Sm$_3$Au$_3$Bi$_4$ (I$\bar{4}$3d, #220), Ba substitutional on Au (BaAu) | r2SCAN+rVV10 with HSE06 band edges | zero phonon line (hole capture at charge -1): 0.54 eV | relaxation energy (hole capture at charge -1): 0.04 eV | emission peak if radiative (hole capture at charge -1): 0.50 eV | emission width at 300 K (hole capture at charge -1): 0.11 eV
PtIn$_6$Ge$_2$O$_9$ (Fm$\bar{3}$m, #225), O interstitial (O$_\text{i}$) | r2SCAN with HSE06 band edges | zero phonon line (hole capture at charge -1): 1.59 eV | relaxation energy (hole capture at charge -1): 0.79 eV | mean phonon energy (hole capture at charge -1): 30 meV | lower bound on the Huang Rhys factor (hole capture at charge -1): 26.0 | classical barrier to nonradiative capture (hole capture at charge -1): 0.20 eV | emission peak if radiative (hole capture at charge -1): 0.80 eV
β-Ga2O3 (C2/m), N on O's site, site 4i at 0.5 0 0.76 | HSE06 | zero phonon line (hole capture at charge -1): 2.97 eV | relaxation energy (hole capture at charge -1): 1.08 eV | mean phonon energy (hole capture at charge -1): 59 meV | lower bound on the Huang Rhys factor (hole capture at charge -1): 18.3 | classical barrier to nonradiative capture (hole capture at charge -1): 0.84 eV | emission peak if radiative (hole capture at charge -1): 1.90 eV
low-temperature germanium disulfide (Fdd2, #43), F substitutional on S (FS), 16b (0.09, 0.27, 0.41) | r2SCAN+rVV10 with HSE06 band edges | zero phonon line (hole capture at charge 0): 1.79 eV | relaxation energy (hole capture at charge 0): 0.94 eV | mean phonon energy (hole capture at charge 0): 23 meV | lower bound on the Huang Rhys factor (hole capture at charge 0): 41.1 | classical barrier to nonradiative capture (hole capture at charge 0): 0.19 eV | emission peak if radiative (hole capture at charge 0): 0.84 eV
SiSeS (P2$_1$/c, #14), F substitutional on S (FS) | r2SCAN+rVV10 with HSE06 band edges | zero phonon line (electron capture at charge +1): 2.15 eV | relaxation energy (electron capture at charge +1): 1.36 eV | mean phonon energy (electron capture at charge +1): 14 meV | lower bound on the Huang Rhys factor (electron capture at charge +1): 96.8 | classical barrier to nonradiative capture (electron capture at charge +1): 0.11 eV | emission peak if radiative (electron capture at charge +1): 0.79 eV
CaZr(SO$_4$)$_3$ (R3c, #161), Al substitutional on Zr (AlZr) | r2SCAN with HSE06 band edges | zero phonon line (electron capture at charge 0): 3.83 eV | relaxation energy (electron capture at charge 0): 1.55 eV | mean phonon energy (electron capture at charge 0): 84 meV | lower bound on the Huang Rhys factor (electron capture at charge 0): 18.4 | classical barrier to nonradiative capture (electron capture at charge 0): 0.84 eV | emission peak if radiative (electron capture at charge 0): 2.28 eV
monoclinic zirconium dioxide (P2$_1$/c, #14), O interstitial (O$_\text{i}$) | r2SCAN with HSE06 band edges | zero phonon line (hole capture at charge -1): 2.66 eV | relaxation energy (hole capture at charge -1): 2.12 eV
B-tantala (C2/c, #15), interstitial Cu atom (Cu$_\text{i}$) | HSE06 (remark: further charges may be stable) | zero phonon line (hole capture at charge +1): 2.56 eV | relaxation energy (hole capture at charge +1): 1.38 eV | mean phonon energy (hole capture at charge +1): 50 meV | lower bound on the Huang Rhys factor (hole capture at charge +1): 27.4 | classical barrier to nonradiative capture (hole capture at charge +1): 0.25 eV | emission peak if radiative (hole capture at charge +1): 1.18 eV